First-principles data

Within r2SCAN+DMFT at 600 K with a fixed double counting, ZrFe4Si2 [Pnnm] is found to have a magnetic-ion PDOS normalized to the total DOS at the poorer DMFT gap edge (0 when the gap is absent or determined by a wide band) of 0.00 % and an average long-lived magnetic moment of the Fe atoms from DMFT of 1.00 μ_B.

AlCr2C MAX phase [#194] (u: 3.0, double counting: fixed, bands: pbesol, kelvin: 600) was studied in PBEsol+DMFT at 600 K with U = 3 eV and a fixed double counting, where its magnetic-ion PDOS normalized to the total DOS at the poorer DMFT gap edge (0 when the gap is absent or determined by a wide band) equals 0.00 %.